DFT results

| formula | symmetry | system | theory | result |
|---|---|---|---|---|
| Co3CuSi4 | R3 | dilute Sb solute | r²SCAN | enthalpy of solution of Sb 2.62 eV; heat of solution of antimony at its solubility limit 2.62 eV; Sb-induced volume change per dopant atom 10.8 Å3; change in heat of solution ΔH_sol on going from the elemental reference to saturation 0.00 eV |
| (110) Ag2ZnTiS4 surface | I-4, #82 | slab: large | the study of adsorption in HSE06+D4 (starting from r²SCAN's structures) | ΔE_ads(CO) at the HSE06-D4 level -0.56 eV |
| Ba2NiH4 | Pnma | neutral Ba vacancy | r²SCAN+rVV10 | vacancy-induced change in total magnetic moment 2 μB |
| Sc2Mg2Ru | I4/mmm, #139 | - | r²SCAN+rVV10 | volume per atom 20.4 Å³ per atom |
| Cd2Al4Cr3Te12 | C2/m, #12 | scheme: MBD-FI, parts: layers | HSE06+MBD-FI (on r²SCAN+rVV10's structures) | HSE06 exfoliation energy per unit area with many-body dispersion (MBD-FI) 11.7 meV Å⁻² |
| SrLaMgTaO6 | P21 | - | r²SCAN | heat of formation -3.41 eV per atom |
| Zn16S15 | I-43m, #217 | - | r²SCAN | magnetic moment per atom 0.00 Bohr magnetons per atom |
| CaMgS2 | P3m1, #156 | - | r²SCAN+rVV10, without spin-orbit coupling, over all directions | CBM effective mass 0.50 mₑ |
| (111) BiCu2SbS4 surface | Cm, #8 | - | r²SCAN+D4 | γ_surf 0.42 J m⁻² |
| MgCoCrO4 | P4122, #91 | - | r²SCAN | magnetic moment per atom 0.14 Bohr magnetons per atom |
| (021) ordered Hf0.5Ti0.5NbC2 surface | Cmmm, #65 | - | RPA, on RPBE's structures | adsorption energy of CO in the random phase approximation -0.50 eV |
| (001) BiZn8InSn2O8 surface | Cm, #8 | - | r²SCAN+rVV10 | γ_surf 1.10 J m⁻² |